Simulation summary

[vdW-DF3-opt2] ScNi2 (space group Fd-3m): spin moment of Sc = 0.00 μB, spin moment of Ni = 0.00 μB